DFT results

1. InSbBr6 [C2]: r²SCAN+rVV10 formation energy per atom -0.82 eV/atom
2. low-temperature Ag7PS6 argyrodite: r²SCAN modulus of rigidity 14 GPa, modulus of elasticity in tension 38 GPa
3. (01-13) Ta2Be3 surface [P-3m1]: r²SCAN surface formation energy 2.85 J/m^2
4. ScMnSi [P-62m]: r²SCAN formation energy per atom -0.67 eV/atom
5. (100) K7Al2Sb5 surface [P21/m]: RPBE (remark: relaxed again to an a axis 6% longer than its try's) RPBE adsorption energy of C 4.33 eV
6. (110) ScIn2Sn surface [P4/mmm]: r²SCAN WF 3.95 eV
7. (22-1) NbSi15B8P8 surface [C2]: r²SCAN (remark: may be polar) surface formation energy 1.71 J/m^2
8. Mg7BeGa16Si8As32 [I-42m]: r²SCANh formation energy per atom -0.43 eV/atom